Q: What does r²SCAN+rVV10 with HSE06 band edges give for the Fᵢ defect in ZB indium phosphide (remark: a lower state may be missing)?
A: The transition level above valence band (+1/-1) is 0.15 eV and the transition level below conduction band (+1/-1) is 1.27 eV.

Task: estimate the RPBE//rev-vdW-DF2 result for the reaction Cu(hfac)(vtms)(g) + 3/2 [AlCl3]2(g) + 7/2 H2(g) → CuAl2(s) + Al(hfac)Cl2(g) + vtms(g) + 7 HCl(g) (hfac: hexafluoroacetylacetonate, vtms: vinyltrimethylsilane, SiC5H12) (remark: this method missed its lab check, putting depositions too far uphill).
Answer: electronic reaction energy 5.84 eV, reaction free energy with each gas at 1 bar (200 °C) 3.54 eV, reaction free energy with each gas at 1 bar (300 °C) 3.07 eV and reaction free energy with each gas at 1 bar (400 °C) 2.61 eV

Task: estimate the CCSD(T)//ωB97X-D3(BJ) result for the gas-phase dissociative electron attachment e⁻ + GeMeBr3 → GeBr3 + CH3⁻ (remark: not checked against measurements).
Answer: thermochemical threshold energy at 0 K 3.20 eV

Task: estimate the r²SCAN+rVV10 result for the reaction Si-CH3 + H2O → Si-OH + CH4 of one molecule with one Si-CH3 bond in OSG (SiCOH) with one methyl group per three Si atoms (modeled as Si₃₀C₁₀O₅₅H₃₀) (single site chosen for a low-energy transition state: bond length 1.83 Å, Si under attack with 3 O and 1 C neighbors, departing C with 3 H and 1 Si neighbors and angles to the bond of 109°, 111° and 113°) (remark: this method missed its lab check on reaction energies; the glass is a bond-switching model).
Answer: free energy of reaction (each gas at 1 bar, with the by-product removed to the gas, 25 °C) -1.19 eV, free energy of reaction (each gas at 1 bar, with the by-product removed to the gas, 400 °C) -1.11 eV and free energy of reaction (each gas at 1 bar, with the by-product removed to the gas, 900 °C) -0.99 eV

Task: estimate the optB88-vdW//rev-vdW-DF2 result for SiCl₂F₂* dissociation into SiCl₂F* and F* on the Si-terminated C49-TiSi₂(021) surface (a < c < b) (remark: the same calculation in rev-vdW-DF2 missed its lab check).
Answer: activation barrier from the adsorbed reactant 0.85 eV and energy of the transition state relative to the gas-phase reactant 0.46 eV

Task: estimate the HSE06-D3(BJ)//r²SCAN+rVV10 result for the reaction O-[C5H13O2Si]* + MoF6 → O-MoF5* + [C5H13O2Si]F at a full inhibitor layer of trimethoxy(propyl)silane (bound by Si(nPr)(OMe)3 + H* → SiC5H13O2* + CH4O; 2.8 per nm²), less one molecule per cell, on amorphous SiO2 with 4.1 OH per nm² (1.45 nm² cell) (remark: not checked against measurements; from a constrained structure, not a true saddle; one patch of a glass that a learned potential made; the slab has a lower form).
Answer: transition-state energy (relative to the separated reactants) 1.48 eV and activation barrier (from the adsorbed state) 2.02 eV

Task: estimate the a collision-limit estimate on r²SCAN-D4//PBE0-D3(BJ) result for the gas-phase reaction SnCl3 → SnCl2 + Cl (remark: not checked against measurements).
Answer: log10 of an upper bound on the high-pressure rate constant in s⁻¹ (200 °C) -5.7, log10 of an upper bound on the high-pressure rate constant in s⁻¹ (300 °C) -1.8 and log10 of an upper bound on the high-pressure rate constant in s⁻¹ (400 °C) 0.9

Q: What does r²SCAN+rVV10 give for an unsupported (111) nanosheet comprising 5 cationic layers of m-ZrO₂ (P21/c) (clean film held at +1.5% biaxial lattice strain) (remark: not checked against measurements)?
A: The mean bond length of O bound to 2 cations (at the surface) is 2.01 Å, the mean Bader charge of O bound to 2 cations (at the surface) is -1.26 e, the mean bond length of O bound to 3 cations (at the surface) is 2.17 Å, the mean Bader charge of O bound to 3 cations (at the surface) is -1.34 e, the mean bond length of O bound to 4 cations (at the surface) is 2.23 Å and the mean Bader charge of O bound to 4 cations (at the surface) is -1.35 e.

Q: What does r2SCAN meta-GGA give for a Zn atom (bonded to 4 O; 3.92 Å from the defect) at an O vacancy (charge 0; the missing O was bonded to 2 In, 1 Ga and 1 Zn; nearest metals Ga at 1.7 Å, Zn at 1.7 Å, In at 2.5 Å, In at 3.0 Å and Ga at 3.5 Å) in a-InGaZnO (In:Ga:Zn = 5:1:3) (remark: not checked against measurements; a learned potential made the glass; with the core hole its sign may differ)?
A: The initial-state Zn 1s binding-energy shift (relative to its element's mean in the defect-free film) is 0.04 eV and the initial-state Zn 1s binding-energy shift (relative to the same atom without the defect) is -0.16 eV.

Task: estimate the rev-vdW-DF2//r²SCAN+rVV10 result for the reaction ZrBr* + F* + HBr(g) → ZrBr2* + HF(g) at a top Zr atom (originally bonded to 6 F) on (1̄11)-oriented β-ZrF₄ surface (cell area 1.80 nm²) (remark: not checked against measurements; a state may be metastable).
Answer: reaction energy of the ligand's uptake 0.61 eV

Q: What does r2SCAN meta-GGA give for an O vacancy in a stack of amorphous HfO2 and amorphous SiO2 between TiN(001) electrodes with 1.7 more O per nm² (4.1 Å from the electrode's outer plane at interface 2 (with the amorphous SiO2), in the amorphous SiO2, at a site bonded to 2 Si, 8.6×10¹³ per cm²) (remark: one site in one model; not checked against measurements)?
A: The formation energy at the electrode's Fermi level (against O2 molecules) is 5.80 eV, the scavenging energy to move this site's O into the electrode (negative if favourable) (between the electrode's inner atoms) is 7.33 eV, the scavenging energy to move this site's O into the electrode (negative if favourable) (in a vacancy of N that the electrode already has) is 1.22 eV and the energy to move this site's O to the nearer interface (negative if favourable) is 3.25 eV.

Q: What does r²SCAN+rVV10 give for the reaction Mo(CO)5* + H2 → Mo(CO)5(H2) (which leaves the surface) on AlN(0001), with NH2 on three in four of the top Al atoms and NH3 on the rest, carrying the product of Mo(CO)6 → Mo(CO)5* + CO (1.00 nm² cell) (remark: the polar slab has an unscreened field)?
A: The Bader charge of the reacting N atom at the transition state is -1.53 e and the Bader charge of the reacting Mo atom at the transition state is 1.38 e.

Task: estimate the rev-vdW-DF2 result for HI(ads) on CoSi₂(110) with Co/Si termination (remark: some starts fell apart, so it may be short-lived).
Answer: shortest bond from adsorbate I to surface Co 2.65 Å and I-H bond length within the adsorbate 1.65 Å

Task: estimate the scalar-relativistic r²SCAN result for an isolated pair of neutral Mo and W atoms (lowest electronic state found, relative to the separate atoms) (remark: not checked against measurements).
Answer: interaction energy (0.35 Å apart) 10393.9 eV, interaction energy (0.4 Å apart) 7122.2 eV, interaction energy (0.45 Å apart) 4980.7 eV, interaction energy (0.5 Å apart) 3503.1 eV, interaction energy (0.6 Å apart) 1851.8 eV and interaction energy (0.7 Å apart) 1054.8 eV

Q: What does r²SCAN + a Boltzmann size-effect model give for YNi₄B (P6/mmm) ((0001)-oriented single crystal, current in the (0001) plane at 90° to [112̄0], completely diffuse boundary scattering at the surfaces) (remark: not checked against measurements; its bulk resistivity comes from a calculation that missed its lab check)?
A: The thin-film resistivity at 295 K (5 nm thick) is 45.0 μΩ cm, the thin-film resistivity at 295 K (10 nm thick) is 37.2 μΩ cm and the thin-film resistivity at 295 K (20 nm thick) is 32.9 μΩ cm.

Q: What does HSE06 on r²SCAN geometries give for W on an interstitial site at the Shockley partial with a 30° angle between Burgers vector and dislocation line in silicon (Si) (Fd3̄m) (Burgers vector 1/6⟨112⟩, line along ⟨110⟩, glide plane (111), core structure: glide set, with its core atoms paired along the line, one defect per 15.4 Å of line) (remark: the same calculation in r2SCAN missed its lab check)?
A: The binding energy to the dislocation (positive if they attract, charge 0) is 0.15 eV and the binding energy to the dislocation (positive if they attract, charge +1) is 0.19 eV.